Calculated properties

compound, case, method, remark, result
polar orthorhombic (Pca21) Hf₀.₅Zr₀.₅O₂ with Ce on 6.25% of the cation sites, "Hf₁₅Zr₁₅Ce₂O₆₄ SQS (one configuration), (111) film strained biaxially by 0%, collective polarization reversal, o-t-o path", r²SCAN, not checked against measurements, "polarisation switching barrier 51.3 meV per formula unit; energy of the switched state relative to the initial state, with the dopant sites unchanged 3.0 meV per formula unit; ferroelectric polarization P_s along c, half of the total reversal 2P_s 49.4 μC cm⁻²"
polar orthorhombic (Pca21) HfO2 with Al on 3.12% of the cation sites and Ta on 3.12% of the cation sites, "stress-free, one quasi-random Hf30AlTaO64 cell, lowest unconstrained path found for polarization reversal in 32 formula units", LDA, not checked against measurements, polarisation switching barrier 57.7 meV per formula unit
polar orthorhombic (Pca21) HfO₂ with Ti on 12.5% of the cation sites, "zero external stress, one special quasi-random Hf₂₈Ti₄O₆₄ cell, domain-wall-free switching with interchange of the spacer and polar layers", r²SCAN+rVV10, not checked against measurements, "polarisation switching barrier 51.8 meV per formula unit; energy of the switched state relative to the initial state, with the dopant sites unchanged -0.3 meV per formula unit; ferroelectric polarization P_s along c, half of the total reversal 2P_s 54.0 μC cm⁻²"
wurtzite GaN with Mg on 25% of the cation sites and Ti on 25% of the cation sites, "stress-free, one quasi-random Ga24Mg12Ti12N48 cell, uniform polarization reversal through the layered hexagonal structure", LDA, not checked against measurements, "polarisation switching barrier 123.6 meV per formula unit; energy of the switched state relative to the initial state, with the dopant sites unchanged 14.3 meV per formula unit; ferroelectric polarization P_s along c, half of the total reversal 2P_s 121.2 μC cm⁻²"
polar orthorhombic (Pca21) HfO₂ with Ce on 6.25% of the cation sites, "biaxially strained (-3%) (001) film, single Hf₃₀Ce₂O₆₄ SQS, coherent polarization reversal by exchange of the polar and nonpolar spacer layers", r²SCAN, not checked against measurements, "polarisation switching barrier 75.9 meV per formula unit; energy of the switched state relative to the initial state, with the dopant sites unchanged 0.0 meV per formula unit; ferroelectric polarization P_s along c, half of the total reversal 2P_s 58.9 μC cm⁻²"
wz-GaN with a cation-site Sc concentration of 50%, "uniform switching path through layered-hexagonal, (0001) film, ε_biax = -1%, one quasirandom Ga₂₄Sc₂₄N₄₈ cell", HSE06 on r²SCAN+rVV10 geometries, not checked against measurements, polarisation switching barrier 238.8 meV per formula unit
polar orthorhombic (Pca21) Hf₀.₅Zr₀.₅O₂ with La on 6.25% of the cation sites and Ta on 6.25% of the cation sites, "stress-free, single Hf₁₄Zr₁₄La₂Ta₂O₆₄ special quasirandom structure, collective polarization reversal through the Pbcm intermediate with oxygen crossing the cation planes", GGA-PBEsol, not checked against measurements, "polarisation switching barrier 136.2 meV per formula unit; energy of the switched state relative to the initial state, with the dopant sites unchanged 0.5 meV per formula unit; ferroelectric polarization P_s along c, half of the total reversal 2P_s 67.7 μC cm⁻²"
wurtzite GaN with 16.7% Ca and 16.7% Si on the cation sublattice, "0 GPa, one Ga₃₂Ca₈Si₈N₄₈ quasirandom supercell, spatially uniform +P to −P switching through P6_3/mmc", LDA, not checked against measurements, "polarisation switching barrier 388.2 meV per formula unit; energy of the switched state relative to the initial state, with the dopant sites unchanged -2.7 meV per formula unit; ferroelectric polarization P_s along c, half of the total reversal 2P_s 129.7 μC cm⁻²"
HfO₂ (polar orthorhombic Pca2₁) doped with Ca on 3.12% of the cation sublattice and charge-balanced by vacancies on 1.56% of O sites, "Hf₃₁CaO₆₃ SQS (one configuration), (111) film strained biaxially by 0%, collective polarization reversal, o-t-o path", HSE06 on r²SCAN+rVV10 geometries, not checked against measurements, polarisation switching barrier 62.6 meV per formula unit
wurtzite GaN with 4.17% Zn and 4.17% Ti on the cation sublattice, "σ = 0, Ga₄₄Zn₂Ti₂N₄₈ SQS (one configuration), lowest path found for P reversal of 48 f.u., no constraint on the path", r²SCAN, not checked against measurements, polarisation switching barrier 112.2 meV per formula unit
HfO₂ (polar orthorhombic Pca2₁) doped with Sr on 3.12% of the cation sublattice and charge-balanced by vacancies on 1.56% of O sites, "biaxially strained (0%) (001) film, single Hf₃₁SrO₆₃ SQS, coherent polarization reversal by exchange of the polar and nonpolar spacer layers", HSE06 on r²SCAN+rVV10 geometries, not checked against measurements; the band's highest image may be no saddle, polarisation switching barrier 70.2 meV per formula unit
polar orthorhombic (Pca21) Hf0.5Zr0.5O2 with Gd on 3.12% of the cation sites and Ta on 3.12% of the cation sites, "stress-free, one quasi-random Hf15Zr15GdTaO64 cell, lowest unconstrained path found for polarization reversal in 32 formula units", r²SCAN+rVV10, not checked against measurements, polarisation switching barrier 51.1 meV per formula unit
Pca2₁ HfO₂ with 3.12% Nb on cation sites and 1.56% N on anion sites, "stress-free, single Hf₃₁NbO₆₃N special quasirandom structure, collective polarization reversal through the nonpolar tetragonal intermediate", r²SCAN+rVV10, not checked against measurements, "polarisation switching barrier 83.5 meV per formula unit; energy of the switched state relative to the initial state, with the dopant sites unchanged -0.9 meV per formula unit; ferroelectric polarization P_s along c, half of the total reversal 2P_s 53.9 μC cm⁻²"
Hf₀.₅Zr₀.₅O₂ (polar orthorhombic Pca2₁) doped with Ba on 6.25% of the cation sublattice and charge-balanced by vacancies on 3.12% of O sites, "stress-free, single Hf₁₅Zr₁₅Ba₂O₆₂ special quasirandom structure, collective polarization reversal through the Pbcm intermediate with oxygen crossing the cation planes", HSE06 on r²SCAN+rVV10 geometries, not checked against measurements, polarisation switching barrier 147.3 meV per formula unit
wurtzite AlN with Si on 12.5% of the cation sites and compensating vacancies on 4.17% of the cation sites, "stress-free, one quasi-random Al40Si6N48 cell, uniform polarization reversal through the layered hexagonal structure", HSE06 on r²SCAN+rVV10 geometries, not checked against measurements, polarisation switching barrier 219.6 meV per formula unit
wz-Al₀.₇₅Sc₀.₂₅N with a cation-site In concentration of 8.33%, "σ = 0, Al₃₂Sc₁₂In₄N₄₈ SQS (one configuration), lowest path found for P reversal of 48 f.u., no constraint on the path", GGA-PBEsol, not checked against measurements, polarisation switching barrier 72.8 meV per formula unit
polar orthorhombic (Pca21) ZrO2 with Ti on 9.38% of the cation sites, "stress-free, one quasi-random Zr29Ti3O64 cell, uniform polarization reversal with the polar and spacer layers swapping roles", GGA-PBEsol, not checked against measurements; another path to the same state is lower, polarisation switching barrier 72.7 meV per formula unit
ZrO₂ (polar orthorhombic Pca2₁) doped with La on 6.25% of the cation sublattice and charge-balanced by vacancies on 1.56% of O sites, "stress-free, single Zr₃₀La₂O₆₃ special quasirandom structure, collective polarization reversal through the nonpolar tetragonal intermediate", GGA-PBEsol, not checked against measurements, "polarisation switching barrier 43.0 meV per formula unit; energy of the switched state relative to the initial state, with the dopant sites unchanged 35.6 meV per formula unit; ferroelectric polarization P_s along c, half of the total reversal 2P_s 46.2 μC cm⁻²"
wurtzite AlN with Y on 4.17% of the cation sites, "stress-free, one quasi-random Al46Y2N48 cell, uniform polarization reversal through the layered hexagonal structure", r²SCAN+rVV10, not checked against measurements, "polarisation switching barrier 224.9 meV per formula unit; energy of the switched state relative to the initial state, with the dopant sites unchanged 0.0 meV per formula unit"
polar orthorhombic (Pca21) Hf₀.₅Zr₀.₅O₂ with Ce on 18.8% of the cation sites, "zero external stress, one special quasi-random Hf₁₃Zr₁₃Ce₆O₆₄ cell, domain-wall-free switching with interchange of the spacer and polar layers", LDA, not checked against measurements, "polarisation switching barrier 16.7 meV per formula unit; energy of the switched state relative to the initial state, with the dopant sites unchanged 2.8 meV per formula unit; ferroelectric polarization P_s along c, half of the total reversal 2P_s 45.7 μC cm⁻²"
wurtzite Al0.75Sc0.25N with Ti on 12.5% of the cation sites and compensating vacancies on 4.17% of the cation sites, "stress-free, one quasi-random Al28Sc12Ti6N48 cell, lowest unconstrained path found for polarization reversal in 48 formula units", HSE06 on r²SCAN+rVV10 geometries, not checked against measurements; the saddle is unconfirmed, polarisation switching barrier 23.8 meV per formula unit
wurtzite AlN with 4.17% Zn and 4.17% Hf on the cation sublattice, "σ = 0, Al₄₄Zn₂Hf₂N₄₈ SQS (one configuration), lowest path found for P reversal of 48 f.u., no constraint on the path", LDA, not checked against measurements, polarisation switching barrier 86.3 meV per formula unit
wz-GaN with a cation-site B concentration of 16.7%, "uniform switching path through layered-hexagonal, (0001) film, ε_biax = +3%, one quasirandom Ga₄₀B₈N₄₈ cell", LDA, not checked against measurements, "polarisation switching barrier 380.0 meV per formula unit; energy of the switched state relative to the initial state, with the dopant sites unchanged 4.2 meV per formula unit"
ZrO₂ (polar orthorhombic Pca2₁) doped with Y on 6.25% of the cation sublattice and charge-balanced by vacancies on 1.56% of O sites, "Zr₃₀Y₂O₆₃ SQS (one configuration), (111) film strained biaxially by -2%, collective polarization reversal, o-t-o path", HSE06 on r²SCAN+rVV10 geometries, not checked against measurements, polarisation switching barrier 25.6 meV per formula unit